Computed values

compound & symmetry & case & method & remark & result \\
\hline
ordered MnIn$_{0.2}$Al$_{0.8}$ & P4/mmm & - & PBEsol+DMFT & - & largest lasting moment of a d shell in the paramagnet 2.686 μB; largest instantaneous moment of a d shell 3.050 μB \\
Ir$_{4}$MnMo$_{3}$ & Cmmm & - & PBEsol+DMFT & - & largest lasting moment of a d shell in the paramagnet 2.109 μB; largest instantaneous moment of a d shell 2.826 μB \\
TiMnFePt & F-43m & +2.25% biaxial strain in the (001) plane & PBEsol+DMFT & - & largest lasting moment of a d shell in the paramagnet 3.586 μB; largest instantaneous moment of a d shell 3.735 μB \\
PtCoMnHf & Pmmm & - & PBEsol+DMFT & - & largest lasting moment of a d shell in the paramagnet 3.183 μB; largest instantaneous moment of a d shell 3.411 μB \\
FeCo & R$\bar{3}$m & - & PBEsol+DMFT & - & largest lasting moment of a d shell in the paramagnet 1.397 μB; largest instantaneous moment of a d shell 2.217 μB; mass enhancement of the quasiparticles 2.550 \\
CuPt$_{4}$Ni$_{3}$ & P4/mmm & - & PBEsol+DMFT & - & largest lasting moment of a d shell in the paramagnet 0.336 μB; largest instantaneous moment of a d shell 1.062 μB; mass enhancement of the quasiparticles 1.532 \\
NbCrBa$_{2}$O$_{6}$ & Fm$\bar{3}$m & - & PBEsol+DMFT & not the ground state & largest lasting moment of a d shell in the paramagnet 2.878 μB; largest instantaneous moment of a d shell 3.039 μB \\
VTiNbS6 & Cm & - & PBEsol+DMFT & - & largest lasting moment of a d shell in the paramagnet 0.753 μB; largest instantaneous moment of a d shell 1.877 μB; mass enhancement of the quasiparticles 1.470 \\
fcc cobalt & - & - & PBEsol+DMFT & - & largest lasting moment of a d shell in the paramagnet 0.733 μB; largest instantaneous moment of a d shell 1.612 μB; mass enhancement of the quasiparticles 2.189 \\
Ni$_{3}$Pt$_{2}$Pd$_{2}$ & Cmmm & - & PBEsol+DMFT & - & largest lasting moment of a d shell in the paramagnet 0.452 μB; largest instantaneous moment of a d shell 1.066 μB; mass enhancement of the quasiparticles 1.847 \\
NiLaO$_{6}$Br & P312 & - & PBEsol+DMFT & not the ground state & largest lasting moment of a d shell in the paramagnet 1.847 μB; largest instantaneous moment of a d shell 1.898 μB \\
HfCrN & P4/nmm & +1% uniaxial strain along [001] & PBEsol+DMFT & - & largest lasting moment of a d shell in the paramagnet 0.349 μB; largest instantaneous moment of a d shell 2.018 μB; mass enhancement of the quasiparticles 1.392 \\
Sn$_{2}$MoS$_{4}$Se$_{2}$ & C2/m & -2% (001) biaxial strain & PBEsol+DMFT & - & largest lasting moment of a d shell in the paramagnet 1.264 μB; largest instantaneous moment of a d shell 2.117 μB; mass enhancement of the quasiparticles 2.164 \\
TaCo2 & Fd-3m & - & PBEsol+DMFT & - & largest lasting moment of a d shell in the paramagnet 0.228 μB; largest instantaneous moment of a d shell 1.478 μB; mass enhancement of the quasiparticles 1.361 \\
GaCo$_{3}$Fe$_{2}$ & P$\bar{3}$m1 & - & PBEsol+DMFT & - & largest lasting moment of a d shell in the paramagnet 2.512 μB; largest instantaneous moment of a d shell 2.732 μB \\
Ni$_{9}$PtFe$_{2}$ & P4/mmm & - & PBEsol+DMFT & - & largest lasting moment of a d shell in the paramagnet 2.518 μB; largest instantaneous moment of a d shell 2.743 μB \\